trigonal TiSi₃C₄ [P3m1, trigonal] by GGA-PBE (remark: without LO-TO splitting) -> ω_max(Γ) 840 1/cm